CuAu2AgIn2 in R3m, rhombohedral
functional: r2SCAN meta-GGA
theoretical bandgap: 0.00 eV

Au8In3Sn in R3m, rhombohedral
functional: r2SCAN meta-GGA
ΔHf: -0.03 eV atom⁻¹

TiNb2TaC4 in P2/m, monoclinic, +2.4% shear strain between [100] and [010]
functional: DFT (PBEsol)
N(E) within ~0.2 eV of EF: 0.335 states/eV per atom
E(ε) − E(0): 4.121 meV/atom
shearing stress (τ): 5.229 GPa

Ca2PH in P4/nmm, tetragonal
functional: DFT (PBEsol)
harmonic mean of the directional hole effective masses: 0.591 m_0
Hill shear modulus: 39.14 GPa
polycrystalline Young's modulus (Hill): 94.98 GPa
elastic modulus C11: 96.20 GPa
elastic modulus C12: 36.95 GPa